{"compound": "RhLi7", "space_group": "Fm-3m", "system": "+1.12% shear strain between [001] and [110]", "method": "HSE06", "theoretical band-gap energy [eV]": 0.00}
{"compound": "CTe2", "space_group": "Ibam", "system": "C2/c starting geometry", "method": "MS-PBEl", "theoretical band-gap energy [eV]": 0.36}
{"compound": "Fe5Cd", "space_group": "Cmmm", "method": "BEEF-vdW", "theoretical band-gap energy [eV]": 0.00}
{"compound": "Na2ZnSiSe4", "space_group": "I-4", "method": "TASK", "theoretical band-gap energy [eV]": 4.31}
{"compound": "ScTi2Cr3", "space_group": "P4/mmm", "method": "PBEsol+DMFT", "remark": "not the ground state", "theoretical band-gap energy [eV]": 0.00}
{"compound": "chalcopyrite CuAlS2", "space_group": "I-42d", "system": "+2% biaxial strain in the (110) plane, other dimensions held", "lab value": "unstrained CuAlS2 (chalcopyrite, I-42d): band gap 3.5 eV", "method": "HSE06", "theoretical band-gap energy [eV]": 2.99}
{"compound": "Li2MgSnTe4", "space_group": "I-4", "method": "r²SCAN", "theoretical band-gap energy [eV]": 1.55}
{"compound": "Ca2NbN3", "space_group": "C2/c", "method": "HSE06", "theoretical band-gap energy [eV]": 3.39}